At the r2SCAN level, InAlP2(P-4m2):Te_P 3.12%, 6.8×10²⁰ cm⁻³ (ordered alloy, periodic array of neutral dopants, at the undoped r2SCAN lattice, no spin-orbit coupling) (remark: the same calculation in HSE06 missed its lab check) shows a m*_opt ∥ c (undoped host, rigid bands, same n) of 0.335 mₑ and an optical effective mass for E ⊥ c (pure host, rigid bands, equal electron count) of 0.499 mₑ.